Simulation summary

Calculations on orthorhombic HfZrTi<sub>2</sub>O<sub>8</sub> (space group C222) with MACE-MPA-0 (machine-learned potential) (remark: doubtful: the cell and its end members may not have kept one structure) yield a ΔE<sub>mix</sub> vs. I-4m2 HfTiO<sub>4</sub> and I-4m2 ZrTiO<sub>4</sub> of 1.881 meV/atom.